Relaxed structures from a DFT study of interstitial Ar in GaAl7N8 (Cm)

They can include metastable forms and reference structures, such as a clean host or a free molecule. Learned potentials proposed many of the starting structures, and made any amorphous part.

A periodic cell (Al28ArGa4N32), relaxed in r2SCAN with forces of up to 0.14 eV/Å left:
65
Lattice="-5.0094 -6.2314 -5.3961 5.0094 -6.2314 5.3961 -5.0098 -6.2314 5.3975" pbc="T T T"
Al -4.957 -7.839 -2.655
N -4.075 -9.238 -1.761
N -4.419 -6.228 -1.826
Al -2.522 -6.183 -1.803
Al -2.496 -3.136 -1.796
Al -2.176 -9.183 -1.696
N -6.981 -9.353 -0.062
Al -5.049 -6.297 -0.063
Ga -4.976 -9.335 -0.049
N -1.977 -6.163 0.028
N -1.918 -3.162 0.037
N -1.943 -12.467 0.137
Ga -0.032 -12.475 0.14
Al -0.035 -9.298 0.13
N -1.894 -9.312 0.152
Al -7.494 -10.892 0.891
N -4.418 -10.916 0.919
N 0.633 -10.853 0.945
N -4.396 -7.743 0.934
Al -2.814 -4.658 0.86
Al -2.527 -10.885 0.955
N 0.607 -7.76 0.956
Al -2.507 -7.73 0.954
N 0.613 -1.619 0.959
N -1.907 -14.099 2.745
N -6.895 -13.893 2.656
Al -5.047 -13.905 2.684
N -6.906 -10.893 2.692
Al -5.012 -10.893 2.698
N -1.895 -10.886 2.739
Al 0.001 -10.884 2.72
Al -5.048 -7.869 2.685
N -1.908 -7.685 2.743
Al 0.045 -7.703 2.736
N -3.085 -4.649 2.702
Ar -0.875 -4.614 2.7
Al 1.191 -4.648 2.71
N 0.626 -9.312 3.53
Al -2.817 -15.53 3.633
Al -2.49 -12.481 3.581
N -4.376 -12.419 3.56
N -4.409 -9.364 3.594
Al -2.513 -9.3 3.578
Al -2.79 -6.242 3.633
N -4.743 -15.423 3.7
N -4.699 -6.361 3.669
Al 2.781 -6.372 3.697
N 0.876 -6.278 3.655
N -1.896 -12.554 5.347
N -1.94 -9.237 5.348
Ga -0.034 -9.234 5.325
N -1.913 -6.193 5.335
Ga -4.972 -12.392 5.419
Al -4.951 -9.384 5.415
Al 0.049 -6.207 5.358
Al -2.204 -10.899 6.14
N -4.103 -10.861 6.229
N 0.277 -10.918 6.154
Al -2.518 -14.038 6.291
Al -2.512 -7.738 6.29
N 0.624 -7.735 6.331
Al 2.513 -7.826 6.35
N -1.89 -14.11 8.056
N -1.925 -10.9 8.12
Al 0.076 -10.904 8.11

A periodic cell (Al28ArGa4N32, charge +2), relaxed in r2SCAN with forces of up to 0.18 eV/Å left:
65
Lattice="-5.0094 -6.2314 -5.3961 5.0094 -6.2314 5.3961 -5.0098 -6.2314 5.3975" pbc="T T T"
Al -4.991 -7.806 -2.64
N -4.355 -9.353 -1.821
Al -2.461 -9.301 -1.784
N -4.354 -6.247 -1.781
Al -2.439 -6.17 -1.775
N -6.88 -12.415 0.033
N -1.965 -12.434 0.018
N -6.948 -9.294 0.027
Ga -5.008 -9.32 -0.003
N -1.863 -9.284 0.02
N -1.924 -6.161 0.014
Ga 0.016 -6.212 0.021
N -1.698 -3.068 0.102
Al -2.489 -10.831 0.837
N -4.38 -7.715 0.844
Al -2.533 -7.72 0.843
Al -7.445 -10.853 0.928
N -4.35 -10.925 0.891
N 0.674 -10.868 0.882
Al -2.443 -4.597 0.929
N 0.63 -7.813 0.974
N 0.627 -4.684 0.996
N 0.625 -1.478 0.997
Al 0.037 -11.177 2.533
Al -0.286 -7.716 2.584
Al -4.828 -7.613 2.624
Al -4.978 -13.993 2.735
N -1.875 -13.959 2.742
Al -4.881 -10.972 2.652
N -6.779 -10.876 2.711
N -1.946 -10.813 2.724
N -2.13 -7.626 2.679
N -1.885 -4.589 2.734
N -6.866 -13.96 2.751
Al 0.001 -4.674 2.752
N -0.765 -9.802 3.289
N -4.394 -15.532 3.621
Al -2.499 -15.518 3.626
N -4.326 -12.453 3.589
Al -6.476 -9.282 3.641
N -4.507 -9.298 3.621
N 0.559 -6.298 3.579
Al 2.519 -6.219 3.592
N -4.363 -6.127 3.598
Al -2.467 -12.454 3.683
Al -2.554 -9.19 3.672
Al -2.508 -6.086 3.652
Ar 1.327 -9.004 3.807
Al -4.969 -15.549 5.415
N -1.877 -12.405 5.442
Al 0.019 -12.405 5.393
Al 0.024 -6.24 5.396
N -2.191 -9.274 5.537
Ga -0.3 -9.384 5.647
Al -4.82 -9.315 5.589
N 0.629 -10.883 6.327
N 0.604 -7.793 6.317
Al 2.549 -7.778 6.336
Al -2.454 -13.981 6.359
Al -2.54 -10.919 6.391
Al -2.526 -7.655 6.4
N -1.7 -13.92 8.087
N -1.88 -10.87 8.143
Al 0.015 -10.847 8.14
Ga -0.019 -12.449 10.767

A periodic cell (Al28ArGa4N32, charge +4), relaxed in r2SCAN with forces of up to 1.12 eV/Å left:
65
Lattice="-5.0094 -6.2314 -5.3961 5.0094 -6.2314 5.3961 -5.0098 -6.2314 5.3975" pbc="T T T"
Al -5.089 -7.75 -2.695
N -4.472 -6.178 -1.852
Al -2.585 -6.173 -1.88
N -4.457 -9.271 -1.797
Al -2.549 -9.273 -1.778
Ga -0.297 -6.586 -0.241
Al -0.231 -2.669 -0.224
N -6.958 -12.423 0.026
N -2.017 -12.403 0.025
N -7.029 -9.313 0.031
N -1.971 -9.253 0.005
Al -0.089 -9.345 0.043
Al -4.685 -6.164 -0.03
N -2.14 -6.167 0.014
N -1.993 -3.083 0.034
Al -5.063 -12.412 0.074
Ga -0.079 -12.362 0.052
Ga -5.09 -9.253 0.068
Al -7.566 -10.892 0.916
N -4.475 -10.861 0.928
Al -2.591 -10.809 0.854
N 0.57 -10.818 0.942
N -4.454 -7.69 0.945
Ar 0.764 -4.615 0.933
N 0.554 -1.53 0.936
Al -2.58 -7.787 0.98
N 0.485 -7.777 0.957
Al -2.581 -4.579 0.98
N -1.99 -10.79 2.61
N -6.969 -13.966 2.709
Al -5.087 -14.01 2.668
N -1.964 -13.994 2.674
N -6.972 -10.857 2.709
Al -5.094 -10.825 2.697
Al -0.1 -10.839 2.685
Al -5.093 -7.697 2.686
N -1.974 -7.735 2.74
Al -0.107 -7.715 2.742
N -2.016 -4.61 2.763
Al -0.243 -4.61 3.199
Al -2.612 -12.388 3.3
N -4.475 -12.414 3.54
N 0.557 -9.293 3.524
Al -2.6 -15.464 3.649
Al 2.426 -9.351 3.623
N -4.478 -9.275 3.581
Al -2.568 -9.303 3.609
N -4.442 -6.213 3.623
N 0.536 -6.182 3.644
Al 2.458 -6.171 3.621
N -4.469 -15.476 3.668
Al -2.578 -6.226 3.656
N -1.695 -12.028 4.875
Ga 0.013 -9.145 5.311
N -1.948 -9.263 5.407
N -1.874 -12.6 6.031
Al -2.558 -7.737 6.312
N 0.582 -7.683 6.343
Al 2.44 -7.724 6.3
Al -1.562 -10.759 6.404
N 0.451 -10.819 6.384
Al -2.675 -14.202 6.502
N -1.972 -14.023 8.219
N -1.87 -10.82 8.209
Al 0.036 -10.845 8.303

A periodic cell (Al28ArGa4N32, charge +4, atomic moments summing to 1.4 μB), relaxed in r2SCAN with forces of up to 0.93 eV/Å left:
65
Lattice="-5.0094 -6.2314 -5.3961 5.0094 -6.2314 5.3961 -5.0098 -6.2314 5.3975" pbc="T T T"
Al -5.06 -7.735 -2.702
N -4.391 -6.169 -1.903
Al -2.541 -6.17 -1.894
N -4.451 -9.268 -1.792
Al -2.545 -9.271 -1.767
Ga -0.252 -6.578 -0.219
Al -0.241 -2.644 -0.241
Al -4.684 -6.205 -0.099
N -6.946 -12.415 0.023
N -2.01 -12.406 0.03
Ga -0.069 -12.355 0.048
Al -0.097 -9.356 0.032
N -7.023 -9.277 0.039
N -1.973 -9.269 0.014
N -2.103 -6.166 0.008
N -2.001 -3.074 0.027
Al -5.053 -12.42 0.079
Ga -5.079 -9.244 0.075
Al -7.553 -10.877 0.913
N -4.462 -10.864 0.929
Al -2.577 -10.819 0.875
N 0.584 -10.814 0.929
N -4.431 -7.684 0.94
N 0.564 -1.524 0.921
Al -2.56 -7.78 0.975
N 0.451 -7.817 0.973
Al -2.585 -4.589 0.967
Ar 0.622 -4.513 0.971
N -1.956 -10.802 2.647
N -6.947 -13.979 2.699
Al -5.07 -14.008 2.672
N -1.944 -13.984 2.675
N -6.943 -10.842 2.701
Al -5.074 -10.825 2.699
Al -0.055 -10.84 2.679
Al -5.066 -7.693 2.673
N -1.979 -7.734 2.748
Al -0.118 -7.721 2.753
N -2.024 -4.606 2.763
Al -0.252 -4.607 3.218
Al -2.574 -12.383 3.336
N 0.572 -9.287 3.53
Al -2.591 -15.454 3.65
N -4.443 -12.412 3.551
N -4.471 -9.271 3.576
Al -2.567 -9.302 3.607
Al 2.439 -9.342 3.613
N -4.44 -6.209 3.619
N 0.537 -6.182 3.644
Al 2.457 -6.169 3.63
N -4.458 -15.477 3.661
Al -2.58 -6.221 3.656
N -1.573 -12.35 4.952
Ga 0.014 -9.174 5.319
N -1.956 -9.285 5.396
N -2.396 -12.424 5.963
Al -2.549 -7.735 6.305
N 0.583 -7.698 6.341
Al 2.441 -7.721 6.308
N 0.413 -10.859 6.36
Al -1.657 -10.733 6.438
Al -2.704 -14.187 6.52
N -1.95 -13.997 8.199
N -1.858 -10.83 8.232
Al 0.047 -10.845 8.284

A periodic cell (Al28ArGa4N32, charge -2), relaxed in r2SCAN with forces of up to 0.17 eV/Å left:
65
Lattice="-5.0094 -6.2314 -5.3961 5.0094 -6.2314 5.3961 -5.0098 -6.2314 5.3975" pbc="T T T"
Al -4.942 -7.883 -2.579
N -3.853 -9.201 -1.813
N -4.416 -6.247 -1.797
Al -2.524 -6.197 -1.829
Al -2.492 -3.136 -1.843
Al -1.982 -9.213 -1.742
Al -4.951 -12.402 -0.026
Ga -4.878 -9.027 0.017
Al -5.055 -6.372 -0.036
N -1.908 -6.156 -0.047
Al 0.006 -3.151 0.038
N -1.932 -3.144 -0.015
N -1.977 -12.48 0.08
Ga -0.074 -12.524 0.141
N -1.736 -9.316 0.137
Al -2.752 -4.696 0.788
Al -7.638 -10.948 0.898
N -4.368 -10.863 0.902
Al -2.474 -10.85 0.912
N 0.76 -4.609 0.925
N 0.51 -11 1.043
Al -2.309 -7.719 0.956
N 0.578 -7.69 0.977
N 0.574 -1.647 0.983
N -4.11 -7.511 1.126
N -6.872 -13.852 2.606
Al -5.055 -13.877 2.618
N -2.955 -4.701 2.582
N -1.942 -14.116 2.713
N -6.91 -10.891 2.655
Al -5.006 -10.873 2.656
N -1.924 -10.893 2.746
Al -5.001 -7.843 2.697
Al 0.067 -7.702 2.735
Al 1.136 -4.611 2.746
Al -0.041 -10.92 2.772
N -1.831 -7.718 2.792
Al -2.946 -15.552 3.501
N -4.866 -15.484 3.519
N -4.374 -12.418 3.54
N 0.632 -9.323 3.519
Al -2.498 -12.494 3.565
N -4.414 -9.364 3.619
Al -2.515 -9.309 3.582
Al 2.749 -6.37 3.634
Al -2.745 -6.26 3.586
N 0.858 -6.272 3.639
N -4.646 -6.333 3.694
Ar -0.894 -4.401 3.66
N -2.808 -15.667 5.295
N -1.937 -12.524 5.338
Ga -0.054 -9.256 5.316
Ga -4.969 -12.384 5.416
N -1.975 -9.272 5.364
N -1.943 -6.224 5.356
Al -4.787 -15.58 5.498
N 0.329 -10.928 6.081
Al -2.489 -14.109 6.203
Al -2.308 -10.917 6.16
Al -2.551 -7.756 6.294
Al 2.502 -7.823 6.31
N 0.62 -7.726 6.281
N -1.859 -14.115 8.015
N -1.921 -10.979 8.05
Al 0.13 -10.969 7.998

A periodic cell (Al28ArGa4N32, charge -1, atomic moments summing to 0.5 μB), relaxed in r2SCAN with forces of up to 0.18 eV/Å left:
65
Lattice="-5.0094 -6.2314 -5.3961 5.0094 -6.2314 5.3961 -5.0098 -6.2314 5.3975" pbc="T T T"
Al -4.97 -7.87 -2.528
N -3.923 -9.279 -1.83
N -4.387 -6.195 -1.838
Al -2.509 -6.184 -1.807
Al -2.497 -3.142 -1.802
Al -2.07 -9.202 -1.717
Ga -5.006 -9.165 -0.153
Al -5.065 -6.39 -0.097
Al -4.966 -12.404 -0.046
N -7.139 -9.383 -0.047
N -1.954 -6.16 0.023
N -1.928 -3.164 0.032
N -1.963 -12.459 0.134
Al -0.001 -9.309 0.132
Ga -0.051 -12.496 0.178
N -1.858 -9.306 0.156
Al -2.822 -4.677 0.842
Al -7.529 -10.91 0.903
Al -2.552 -10.857 0.934
N -4.451 -10.84 0.874
N 0.602 -10.876 0.963
N -4.315 -7.689 1.034
Al -2.464 -7.727 0.969
N 0.595 -7.75 0.958
N 0.584 -1.627 1.021
N -6.865 -13.875 2.644
N -1.963 -14.102 2.721
Al -5.033 -13.89 2.661
N -6.9 -10.889 2.689
Al -5.011 -10.868 2.671
N -1.913 -10.882 2.733
Al -0.013 -10.885 2.727
Al -5.033 -7.866 2.714
Al 0.053 -7.701 2.74
N -3.082 -4.662 2.68
Al 1.233 -4.66 2.703
N -1.882 -7.685 2.767
Ar -0.857 -4.572 2.804
N -4.378 -12.403 3.543
N 0.625 -9.311 3.528
Al -2.852 -15.533 3.623
Al -2.497 -12.486 3.572
N -4.411 -9.365 3.624
Al -2.516 -9.298 3.587
Al -2.792 -6.246 3.636
N -4.784 -15.437 3.671
N -4.695 -6.36 3.709
Al 2.794 -6.379 3.69
N 0.891 -6.288 3.652
N -1.925 -12.553 5.343
Ga -0.04 -9.248 5.326
N -1.926 -6.2 5.34
Ga -4.967 -12.384 5.413
Al -4.96 -9.38 5.448
N -1.95 -9.238 5.357
N 0.27 -10.955 6.117
Al -2.201 -10.908 6.134
N -4.116 -10.864 6.241
Al -2.532 -14.047 6.282
Al 2.495 -7.823 6.335
Al -2.535 -7.743 6.31
N 0.611 -7.723 6.303
N -1.88 -14.12 8.05
N -1.881 -10.956 8.089
Al 0.08 -10.942 8.078

A periodic cell (Al28ArGa4N32, charge +1, atomic moments summing to 0.8 μB), relaxed in r2SCAN with forces of up to 0.15 eV/Å left:
65
Lattice="-5.0094 -6.2314 -5.3961 5.0094 -6.2314 5.3961 -5.0098 -6.2314 5.3975" pbc="T T T"
Al -5 -7.742 -2.644
N -4.373 -9.318 -1.833
Al -2.48 -9.309 -1.788
N -4.415 -6.13 -1.802
Al -2.473 -6.141 -1.801
N -6.9 -12.425 0.031
Ga -0.014 -12.407 0.025
N -6.981 -9.311 0.03
Ga -5.04 -9.314 -0.013
N -1.882 -9.314 0.016
Al 0.026 -9.314 0.036
N -1.95 -6.167 -0.001
Ga -0.008 -6.225 0.028
N -1.624 -3.085 0.119
N -4.39 -10.922 0.834
Al -2.536 -10.887 0.825
N -4.382 -7.709 0.821
Al -2.534 -7.737 0.82
Al -2.439 -4.599 0.924
Al -7.478 -10.862 0.968
N 0.614 -10.824 0.996
N 0.613 -7.808 1.005
N 0.631 -4.708 1.003
N 0.629 -1.46 1.001
Al -4.803 -11.014 2.63
Al -4.76 -7.607 2.625
N -6.9 -13.967 2.744
Al -5.007 -14.015 2.73
N -1.883 -14.004 2.739
N -2.135 -10.96 2.653
Al -0.232 -10.969 2.653
N -6.699 -10.907 2.693
N -2.161 -7.66 2.654
Al -0.272 -7.687 2.653
N -1.884 -4.617 2.736
Al 0.007 -4.663 2.753
N -4.409 -15.543 3.632
Al -2.51 -15.543 3.624
N -4.37 -12.511 3.614
Al -2.517 -12.502 3.646
N -0.484 -9.357 3.567
Al -6.361 -9.306 3.628
N -4.466 -9.316 3.605
Al -2.512 -9.309 3.605
N 0.584 -6.282 3.589
Al 2.546 -6.24 3.582
N -4.363 -6.107 3.623
Ar 1.572 -9.131 3.741
Al -2.515 -6.113 3.651
N -1.892 -12.425 5.418
Al 0.01 -12.39 5.387
Al 0.011 -6.243 5.388
N 3.049 -6.231 5.392
N -2.237 -9.311 5.519
Al -4.74 -9.316 5.596
Ga -0.29 -9.332 5.558
N 0.619 -10.856 6.319
N 0.612 -7.786 6.316
Al 2.57 -7.799 6.326
Al -2.457 -13.987 6.361
Al -2.534 -10.945 6.38
Al -2.533 -7.678 6.382
N -1.635 -13.914 8.064
N -1.888 -10.877 8.136
Al 0.006 -10.844 8.128

A periodic cell (Al28ArGa4N32, charge +4, atomic moments summing to 1.4 μB), relaxed in r2SCAN with forces of up to 1.05 eV/Å left:
65
Lattice="-5.0094 -6.2314 -5.3961 5.0094 -6.2314 5.3961 -5.0098 -6.2314 5.3975" pbc="T T T"
Al -5.05 -7.85 -2.685
N -4.441 -9.429 -1.9
Al -2.604 -9.441 -1.9
Al -7.511 -9.425 -1.768
N -4.396 -6.325 -1.762
Al -2.501 -6.308 -1.795
Al -2.473 -3.203 -1.762
Al -0.396 -9.283 -0.336
Ga -0.249 -0.486 -0.219
Ga -4.903 -9.355 -0.083
N -2.136 -9.463 -0.025
N -6.887 -9.402 0.005
N -1.947 -6.328 0.033
N -1.893 -3.194 0.042
Al -4.92 -6.294 0.057
Al -0.002 -3.201 0.067
Al -6.68 -10.974 0.927
N -4.563 -11.018 0.939
Al -2.618 -11.011 0.938
N 0.605 -1.645 0.945
Ar 0.78 -11.021 0.983
Al -2.535 -7.851 0.972
N -4.42 -7.834 0.955
Al -2.502 -4.739 0.952
N 0.631 -4.684 0.964
N 0.185 -8.396 1.148
N -6.913 -14.1 2.73
Al -5.023 -14.064 2.687
N -1.921 -14.099 2.729
N -1.965 -10.965 2.716
Al -4.976 -7.894 2.724
N -1.931 -4.753 2.741
Al -0.052 -4.774 2.708
N -6.85 -10.984 2.761
Al -4.957 -10.962 2.813
N -1.998 -7.868 2.775
Al -0.158 -7.937 2.955
Al -0.21 -10.992 3.223
N -4.431 -15.653 3.586
Al -2.505 -12.575 3.63
N -4.378 -12.544 3.573
N -4.411 -6.305 3.587
N 0.563 -6.347 3.572
Al 2.443 -6.321 3.553
N -4.433 -9.412 3.669
Al -2.576 -9.405 3.665
N 0.621 -9.449 3.678
Al -2.517 -6.28 3.653
Ga -5.073 -12.3 5.317
N -1.782 -12.453 5.367
N -1.953 -9.41 5.43
Al 0.059 -6.395 5.37
N -1.846 -6.328 5.412
N 2.952 -6.318 5.41
Ga -0.014 -9.428 5.534
N -3.979 -13.716 6.158
Al -2.121 -14.036 6.297
Al -2.484 -10.976 6.313
Al -2.497 -7.841 6.321
N 0.639 -11.014 6.368
Al 2.473 -7.916 6.357
N 0.618 -7.844 6.354
N -1.864 -14.103 8.14
N -1.915 -11 8.112
Al -0.026 -11.004 8.1

A periodic cell (Al28ArGa4N32, charge +3, atomic moments summing to 0.7 μB), relaxed in r2SCAN with forces of up to 0.35 eV/Å left:
65
Lattice="-5.0094 -6.2314 -5.3961 5.0094 -6.2314 5.3961 -5.0098 -6.2314 5.3975" pbc="T T T"
Al -4.952 -7.83 -2.68
Al -2.367 -9.385 -1.855
N -4.288 -9.385 -1.836
N -4.389 -6.316 -1.741
Al -2.502 -6.31 -1.69
Al -2.489 -3.152 -1.73
Al -4.991 -12.438 0.022
Ga -4.204 -9.385 0.036
Al -4.99 -6.33 0.02
Ga -0.001 -6.249 0.018
Al 0.006 -3.153 0.041
Ga -0.002 -0.058 0.017
N -6.909 -12.489 0.055
N -1.911 -12.483 0.051
N -1.937 -9.384 0.076
N -1.909 -6.285 0.051
N -1.899 -3.154 0.063
Ar -6.689 -9.388 0.239
Al -0.053 -9.383 0.387
Al -2.494 -4.74 0.889
N 0.639 -4.679 0.937
N 0.64 -1.626 0.937
N -4.321 -10.986 1.003
Al -2.423 -11.023 1.043
N -4.318 -7.782 1.002
Al -2.42 -7.744 1.043
N 0.564 -10.977 1.095
N 0.566 -7.791 1.096
Al -7.688 -11.353 1.232
Al -5.054 -13.918 2.57
N -6.905 -14.015 2.701
N -1.84 -14.025 2.69
N -1.84 -4.743 2.693
Al 0.058 -4.708 2.716
N -6.887 -10.971 2.812
Al -4.975 -10.936 2.77
N -1.889 -10.949 2.816
Al -4.974 -7.834 2.769
N -1.889 -7.82 2.817
Al -0.019 -10.971 2.88
Al -0.018 -7.797 2.878
N -4.428 -15.618 3.019
Al -2.564 -15.615 3.138
N -4.373 -12.527 3.593
Al -2.491 -12.531 3.649
N -4.413 -9.385 3.648
N 0.639 -9.384 3.61
N -4.373 -6.243 3.594
Al -2.491 -6.239 3.649
Al -2.516 -9.385 3.66
N 0.62 -6.221 3.657
Al 2.507 -6.226 3.705
N -3.96 -15.607 4.342
N -1.915 -9.384 5.431
Ga 0.029 -9.385 5.438
N -1.899 -12.512 5.451
N 0.63 -11.033 6.253
Al -2.497 -10.899 6.3
Al -2.496 -7.871 6.302
Al 2.516 -7.798 6.283
N 0.63 -7.737 6.251
Al -2.678 -13.649 6.628
Al -0.045 -11.085 7.967
N -1.897 -10.986 8.096
N -1.875 -14.029 8.208

A periodic cell (Al28ArGa4N32, charge +3, atomic moments summing to 0.7 μB), relaxed in r2SCAN with forces of up to 0.21 eV/Å left:
65
Lattice="-5.0094 -6.2314 -5.3961 5.0094 -6.2314 5.3961 -5.0098 -6.2314 5.3975" pbc="T T T"
Al -5.201 -7.405 -2.981
Ar -4.047 -9.346 -2.101
Al -2.465 -6.264 -1.849
N -4.387 -6.247 -1.843
Al -2.436 -3.115 -1.844
N -6.154 -9.346 -0.706
Al -4.986 -6.251 -0.052
N -1.911 -6.234 -0.064
N -1.865 -3.115 -0.051
N -7.352 -9.347 0.024
N -1.796 -9.347 0.002
Ga -4.694 -9.347 0.415
Al -2.517 -4.673 0.768
Al -2.361 -10.929 0.898
N 0.604 -10.923 0.939
Al -2.361 -7.764 0.898
N 0.605 -7.77 0.939
N 0.644 -4.658 0.855
N 0.644 -1.573 0.855
Al -7.557 -11.003 0.956
N -4.271 -11.016 0.968
N -4.271 -7.677 0.969
Al -0.191 -5.057 2.415
N -6.795 -13.988 2.633
N -1.976 -13.981 2.587
Al -4.904 -13.916 2.566
N -1.976 -4.712 2.587
N -6.864 -10.921 2.678
Al -4.976 -10.924 2.729
N -1.839 -10.901 2.702
Al 0.038 -10.86 2.719
Al -4.976 -7.769 2.729
N -1.839 -7.791 2.701
Al 0.038 -7.832 2.72
Al -2.549 -15.578 3.435
N -4.549 -15.578 3.5
N -4.334 -12.457 3.533
N 0.69 -9.347 3.539
N -4.334 -6.236 3.533
Al 2.545 -6.198 3.547
Al -6.587 -15.578 3.558
Al -2.482 -12.432 3.583
N -4.384 -9.347 3.554
Al -2.48 -9.346 3.57
Al -2.482 -6.261 3.583
N 0.623 -6.214 3.553
Ga -4.991 -12.483 5.303
Ga -0.002 -9.347 5.342
Ga -4.991 -6.21 5.303
Al 0.023 -6.21 5.344
N 3.098 -6.227 5.332
Al -4.825 -15.578 5.446
N -1.872 -12.489 5.367
Al -4.981 -9.347 5.35
N -1.943 -9.346 5.365
N -1.872 -6.204 5.367
N 0.633 -10.945 6.203
Al 2.492 -7.788 6.164
N 0.633 -7.748 6.203
Al -2.453 -10.908 6.261
Al -2.453 -7.785 6.262
Al -2.547 -13.922 6.352
Al 0.106 -11.008 7.962
N -1.786 -10.936 8.029
N -1.854 -14.003 8.075

A periodic cell (Al28ArGa4N32, charge +1, atomic moments summing to 0.8 μB), relaxed in r2SCAN with forces of up to 0.18 eV/Å left:
65
Lattice="-5.0094 -6.2314 -5.3961 5.0094 -6.2314 5.3961 -5.0098 -6.2314 5.3975" pbc="T T T"
Al -5.057 -7.723 -2.768
N -4.653 -9.35 -1.965
Al -7.318 -9.347 -1.995
Al -2.767 -9.341 -1.927
Al -2.53 -6.27 -1.787
N -4.428 -6.235 -1.812
N -1.982 -12.386 0.01
Ar -0.942 -9.458 -0.009
N -7.019 -9.348 -0.014
Ga -5.047 -9.346 -0.018
N -2.997 -9.328 -0.021
N -1.979 -6.304 0.008
N -1.912 -3.115 0.007
Al -0.007 -3.12 -0.003
N 0.836 -7.767 0.948
Al -2.513 -4.69 0.864
N 0.599 -4.662 0.883
N 0.6 -1.581 0.886
Al -7.274 -11.06 0.986
N -4.684 -11.025 0.968
Al -2.801 -10.982 0.953
N 0.872 -10.957 0.967
N -4.673 -7.67 0.97
Al -2.784 -7.705 0.952
N -1.901 -13.943 2.633
N -1.923 -10.883 2.621
N -1.921 -7.812 2.622
Al 0.024 -7.8 2.644
N -1.9 -4.753 2.634
Al -0.046 -4.747 2.626
N -6.93 -14.064 2.709
Al -4.977 -14.055 2.694
Al 0.03 -10.905 2.651
N -6.909 -10.927 2.807
Al -5.056 -10.924 2.795
Al -5.058 -7.77 2.792
N -4.189 -15.578 3.503
N 0.593 -9.349 3.534
N -4.398 -12.489 3.562
Al -2.508 -12.438 3.57
N -4.414 -9.346 3.591
Al -2.512 -9.348 3.564
Al 2.483 -9.348 3.615
Al -2.509 -6.257 3.571
N -4.4 -6.206 3.565
N 0.584 -6.237 3.578
Al 2.482 -6.193 3.607
N -1.903 -12.378 5.348
N -1.897 -6.324 5.343
Al -0.04 -6.318 5.349
Ga -4.989 -18.643 5.408
Al -3.875 -15.585 5.382
Ga -4.997 -12.527 5.401
Al -0.044 -12.382 5.355
N -1.966 -9.347 5.365
Ga -0.019 -9.35 5.37
Al -2.523 -10.879 6.277
N 0.61 -10.921 6.295
Al -2.522 -7.815 6.278
N 0.608 -7.777 6.296
Al 2.494 -7.771 6.26
Al -2.289 -13.873 6.379
N -1.923 -10.856 8.105
Al 0.033 -10.872 8.088
N -1.906 -14 8.195

A periodic cell (Al28ArGa4N32, charge +1, atomic moments summing to 0.8 μB), relaxed in r2SCAN with forces of up to 0.20 eV/Å left:
65
Lattice="-5.0094 -6.2314 -5.3961 5.0094 -6.2314 5.3961 -5.0098 -6.2314 5.3975" pbc="T T T"
Al -5.002 -7.767 -2.654
N -4.375 -9.34 -1.844
Al -2.482 -9.324 -1.799
N -4.414 -6.165 -1.81
Al -2.485 -6.16 -1.805
N -6.904 -12.44 0.024
Ga -0.022 -12.435 0.008
N -6.98 -9.33 0.017
Ga -5.039 -9.335 -0.024
N -1.884 -9.334 0.004
N -1.95 -6.187 -0.009
Ga -0.009 -6.241 0.018
N -1.623 -3.11 0.117
N -4.393 -10.942 0.838
Al -2.534 -10.904 0.821
Al -2.534 -7.757 0.81
N -4.38 -7.731 0.807
Al -2.443 -4.62 0.913
Al -7.491 -10.875 0.953
N 0.611 -10.853 0.97
N 0.614 -7.829 0.987
N 0.629 -4.726 0.992
N 0.624 -1.483 0.99
Al -4.834 -11.021 2.627
N -2.11 -10.974 2.647
Al -0.195 -11 2.638
N -2.16 -7.678 2.644
Al -0.276 -7.717 2.631
Al -4.757 -7.631 2.612
N -6.903 -13.98 2.734
Al -5.012 -14.03 2.724
N -1.886 -14.019 2.732
N -6.744 -10.906 2.693
Al -0.003 -4.679 2.739
N -1.892 -4.633 2.725
N -0.462 -9.41 3.543
N -4.412 -15.56 3.621
Al -2.514 -15.56 3.615
N -4.374 -12.517 3.598
Al -2.516 -12.514 3.636
Al -6.388 -9.321 3.617
N -4.474 -9.336 3.592
Al -2.498 -9.324 3.594
N 0.569 -6.29 3.574
Al 2.544 -6.243 3.563
N -4.365 -6.129 3.611
Al -2.516 -6.132 3.641
Ar 1.558 -8.925 3.846
Al -4.986 -15.568 5.421
N -1.894 -12.441 5.407
Al 0.007 -12.414 5.377
Al 0.005 -6.258 5.379
N 3.037 -6.253 5.379
Ga -0.299 -9.366 5.55
N -2.241 -9.328 5.507
Al -4.743 -9.338 5.577
Al -2.457 -14.006 6.346
N 0.617 -10.881 6.309
N 0.598 -7.804 6.315
Al 2.566 -7.818 6.327
Al -2.539 -10.963 6.369
Al -2.538 -7.694 6.372
N -1.628 -13.922 8.041
N -1.886 -10.887 8.122
Al 0.008 -10.864 8.119
